Simulation summary

When the reaction Ti(CH3)2Cp2* → Ti(CH3)2(Cp)* + (Cp)* on Si-terminated C54-TiSi2(111) precovered with 3.9 N(CH3)2 per nm² (periodic surface cell of 1.82 square nanometres) is calculated with harmonic transition-state theory on RPBE//rev-vdW-DF2 (remark: the search may have missed a lower arrangement of the layer; a lower path may have been missed; only an estimate, as no saddle converged; may be too fast, as any rise to the separated fragments isn't counted; the reactant is unbound in this method, so this means little), the log10 kf(200 °C) in s⁻¹ is -15.2, the log10 kf(300 °C) in s⁻¹ is -9.8 and the log10 kf(400 °C) in s⁻¹ is -5.9.
When a nitrogen interstitial (N_i) in zircon (ZrSiO4) is calculated with DD-RSH-CAM (remark: a lower state may be missing; this method missed its lab check), the (−/0) thermodynamic transition level above the valence band edge is 4.13 eV and the (−/0) thermodynamic transition level below the conduction band edge is 3.87 eV.
When the reaction Ir(MeCp)(cod)* + O* → Ir(cyclo[C(CH2)CHCHCHCH])(cod)* + OH* on Ir(100) (cod: 1,5-cyclooctadiene) is calculated with rev-vdW-DF2 (remark: this method missed its lab check), the reaction barrier referenced to the separately adsorbed reactants is 0.38 eV.
When a single P adatom on bare RuAl(110) is calculated with RPBE (remark: the same calculation in r2SCAN+rVV10 missed its lab check on barriers), the minimum activation energy for surface diffusion by hopping is 1.122 eV.
We ran DFT-r2SCAN on Ti2AlN (P6_3/mmc, hexagonal) (Mₙ₊₁AXₙ structure, (10-10) plane sheared along [-12-10], remaining stresses relaxed to zero) and found that its lowest phonon frequency at 24.5% shear strain (small-supercell wavevectors, translational modes excluded, negative if imaginary) is 2.51 THz.
We ran binary-encounter-Bethe (BEB) theory on Hartree-Fock orbitals with an ωB97M-V threshold on gaseous MoO2(NH2)(iPr-amd) (name: amido(N,N'-diisopropylacetamidinato)dioxomolybdenum) (remark: not checked against measurements) and found that its kiz (Maxwellian, Te = 2 eV) is 6.2e-16 m³/s, its kiz (Maxwellian, Te = 3 eV) is 4.8e-15 m³/s, its kiz (Maxwellian, Te = 5 eV) is 3.4e-14 m³/s and its kiz (Maxwellian, Te = 10 eV) is 1.9e-13 m³/s.
We ran rev-vdW-DF2//r²SCAN+rVV10 on the reaction Zn(C2H5)2(g) → ZnC2H5* + C2H5* (dissociative adsorption; ZnC2H5 goes to the As atom and C2H5 to the Ga atom) at the two atoms of one dimer (bare Ga and bare As) on c(4×4)α reconstruction of clean GaAs(001) (middle dimer of the dimer group, 1.28 nm² slab cell) (remark: not checked against measurements) and found that its binding energy before reaction (negative if bound) is -0.47 eV and its energy change on going from the separated reactants to the product is -0.58 eV.
We ran DFT-PBEsol on the band of the umbrella of CH3 bonded to N (2 modes per cell) at the reacting site before the step NMe2* → MeN=CH2* + H* (earlier: NMe2 is adsorbed alone) on pristine Mo(110) slab (slab model with a cell area of 1.1 nm²) (remark: such values missed their lab check in r2SCAN+rVV10) and found that its intensity-weighted ⟨ν̃_harm⟩ is 1382 cm-1.
When *H2O + *F → *HF + *OH on Rh(100) is calculated with rev-vdW-DF2 (remark: this method missed its lab check; a lower minimum lies just before the saddle; no saddle was found on the path; the top lies below the separated reactants or products), the barrier along the proposed path, relative to the separately adsorbed reactants is 0.13 eV.
When the Sn_4 cluster on a 1T-HfS2 monolayer (lowest-lying isomer found, unreacted with the support) is calculated with r²SCAN+rVV10 (remark: this method missed its lab check), the energy released per atom when isolated adatoms aggregate into the cluster (positive if exothermic) is 0.65 eV, the energy required to detach a single atom from the cluster onto the bare surface as an isolated adatom is 1.61 eV, the E_bind per atom, free-atom reference (positive = stable) is 2.64 eV and the splitting energy into 2-atom + 2-atom adsorbed clusters is 2.27 eV.
We ran harmonic transition-state theory on RPBE//rev-vdW-DF2 on the reaction PtF6* → PtF5* + F* on Si-terminated PtSi(011) (axes b < a < c) precovered with 5.1 F per nm² (periodic surface cell of 1.58 square nanometres) (remark: the surface itself rearranges; an adsorbed state may be short-lived; the barrier may be too high, as the path starts above the reactants' lowest state; the layer rearranges into a higher form than its reference, and a lower one may exist; a lower path, on which other bonds change too, may exist; may be too fast, as any rise to the separated fragments isn't counted; further bonds break past the saddle) and found that its log10 kf(200 °C) in s⁻¹ is 9.7, its log10 kf(300 °C) in s⁻¹ is 10.3 and its log10 kf(400 °C) in s⁻¹ is 10.7.
We ran DFT-HSE06 on a calcium–magnesium defect pair (Ca_Ga–Mg_Ga) in wurtzite GaN (charge -1, spin 1/2, about Cs symmetry, nucleus: N with 2 Ga at 1.93 Å, 1 Mg at 2.09 Å and 1 Ca at 2.23 Å, with the most spin) and found that its l = 1 component of the spin population in the atom's PAW sphere is 0.522 electrons.
When a shorted capacitor of polar (Pca21) ZrO2 (001) between N-ended ZrN(111) electrodes (8 cation planes thick, rock-salt ZrN strained to fit the film, single domain, polarization counted from cubic fluorite, at the interface that the polarization points toward) is calculated with r²SCAN+rVV10 (remark: not checked against measurements; the electrode is strained by up to 6.2%; an electrode reconstructed; an interface reacted; the film reconstructed here), the number of film–electrode Zr–Zr contacts per unit area is 36.3 per nm², the nearest film zirconium to electrode zirconium distance is 3.02 Å and the average Zr(film)–Zr(electrode) contact distance is 3.62 Å.
We ran HSE06 (partly with r²SCAN force constants) + T-matrix and Boltzmann transport on a rhenium substitutional on magnesium (Re_Mg) in MgO (Fm-3m, cubic) (1 × 10^20 defects per cm^3, each with charge +2 and 3 unpaired electrons, no phonon scattering by free carriers) (remark: the same calculation in r2SCAN missed its lab check on dopants that give free carriers; leaves out scattering by the defect's spin or reorientation) and found that its ⟨τph-def⁻¹⟩ at 2 THz (mass difference only) is 10 ns⁻¹, its ⟨τph-def⁻¹⟩ at 3 THz (mass difference only) is 430 ns⁻¹, its ⟨τph-def⁻¹⟩ at 4 THz (mass difference only) is 200 ns⁻¹, its ⟨τph-def⁻¹⟩ at 6 THz (mass difference only) is 47 ns⁻¹, its ⟨τph-def⁻¹⟩ at 8 THz (mass difference only) is 27 ns⁻¹ and its ⟨τph-def⁻¹⟩ at 12 THz (mass difference only) is 22 ns⁻¹.
When the gas-phase proton-transfer reaction Mo(NH2)Cl3 + NH3 → Mo(NH2)2Cl2 + HCl is calculated with PBE0-D3(BJ)//ωB97X-D3(BJ) (remark: the same calculation in ωB97M-V missed its lab check on transition metals' reaction enthalpies), the enthalpy change of the reaction at 298 K is 57.2 kJ mol⁻¹.
We ran HSE06 on r²SCAN geometries on a Zn atom (neighbours O at 1.95, 1.95 and 2.04 Å; H at 1.59 Å; nearest metal Zn at 2.98 Å; 1.59 Å from the defect) at interstitial H (charge -1; as H on metal; nearest metals Zn at 1.6 Å, Ga at 2.1 Å, Ga at 2.4 Å, Zn at 3.0 Å and Zn at 3.1 Å) in amorphous gallium zinc oxide with an atomic Ga:Zn ratio of 1:1 (remark: such values missed their lab check; a learned potential made the glass; usually not the lowest form at this charge) and found that its ⁶⁷Zn quadrupole coupling constant (C_Q) is -17.6 MHz and its EFG asymmetry parameter η is 0.35.
When hydrogen transfer to the surface (CoH(PF3)4* → Co(PF3)4* + H*) on Si-terminated CoSi2(111) with an initial Si adatom density of 6.1 nm⁻² (periodic surface cell of 1.49 square nanometres) is calculated with harmonic transition-state theory on r²SCAN+rVV10//rev-vdW-DF2 (remark: the same calculation in rev-vdW-DF2 missed its lab check on clean surfaces' barriers; the surface itself rearranges; the barrier may be too low, as DFT didn't follow the whole path), the 300 °C reverse rate constant per site at unit coverages, log10(k/s⁻¹) is -4.5.
We ran r²SCAN+rVV10 on a phosphorus interstitial (P_i) in cristobalite-like GeSe2 (I-42d, tetragonal) and found that its Bader charge on P for defect charge state q = +3 is 0.48 e.
When an O atom (bonded to 2 Ga and 1 Zn; 3.99 Å from the defect) at interstitial H (charge +1; as a hydroxyl; nearest metals Ga at 2.4 Å, Zn at 2.6 Å, Ga at 2.6 Å, Zn at 3.1 Å and Ga at 3.1 Å) in amorphous gallium zinc oxide with an atomic Ga:Zn ratio of 5:1 is calculated with LAK on r²SCAN geometries (remark: such values missed their lab check; a learned potential made the glass; includes a lasting rearrangement of the glass), the ¹⁷O NMR quadrupolar coupling parameter C_Q is 6.11 MHz.
We ran r²SCAN+rVV10 on the etch step (*Ge)GeHF2 + H2O(g) → *GeH + GeHF2(OH)(g) (H2O breaking the last Ge-Ge back bond) on Ge(111), with one H on each top Ge atom (1.25 nm² cell) and found that its length of the newly formed Ge–H bond in the product is 1.54 Å.
We ran HSE06-D3(BJ)//r²SCAN+rVV10 on the etch step I2(g) → I (on a further Si) + I (on a further Si), with the surface's Si-Si parted, and Si-H formed (the first reaction of I2 near the Si-Si back bond of (*Si)3SiI) on Si(111) with a monolayer of H (one on each outermost Si atom) (lateral cell size: 1.15 nm²) (remark: its k-points omit Γ, so the gap may be too wide) and found that its calculated E_gap (thin slab, incl. surface states, before reaction) is 1.85 eV, its E_HOMO (slab, before reaction, vs. vacuum) is -5.48 eV, its lowest unoccupied orbital energy of the initial slab on the absolute vacuum scale is -3.63 eV and its calculated energy gap Eg of the thin slab with its surface states after reaction, before product desorption is 1.57 eV.
We ran DFT-r2SCAN on V_O near the interface of HfO2/SiO2 on Si0.5Ge0.5(001) pseudomorphically strained to Si (0.7 Å into the amorphous SiO2 from interface 1, the upper (001) face of Si0.5Ge0.5 against SiO2, total charge 0, reaction: Si-Si + H2O → Si-OH + H-Si) (remark: one path at one site in one model; not checked against measurements) and found that its energy of the reaction-path starting point relative to the neutral site and H2O at infinite separation is -0.17 eV, its apparent reaction barrier measured from the isolated neutral site and gaseous H2O is 0.64 eV and its FS energy referenced to the separated reactants, neutral site and gas-phase H2O is -1.49 eV.
When a Zn atom (bonded to 4 O; 3.83 Å from the defect) at interstitial H (charge +1; as a hydroxyl; nearest metals In at 2.5 Å, Ga at 2.5 Å, In at 2.6 Å, In at 2.7 Å and Zn at 2.8 Å) in amorphous In-Ga-Zn oxide (In:Ga:Zn = 3:1:2) is calculated with LAK on r²SCAN geometries (remark: such values missed their lab check; a learned potential made the glass; the sign means little, as η is near 1), the ⁶⁷Zn quadrupole coupling constant (C_Q) is -18.7 MHz.
When the reaction ZrCpCl3* + Al(CH3)3* → Al(CH3)3Cl* + ZrCpCl2* on Al-terminated D023-ZrAl3(110) is calculated with r²SCAN+rVV10//rev-vdW-DF2 (remark: this method puts whole depositions too far uphill), the energy of reaction with all species adsorbed separately is 0.31 eV.